First-principles data

formula  symmetry  theory  mean interband ε2 from 800 to 2500 nm
TaRh$_{2}$  Pnma  r²SCAN  44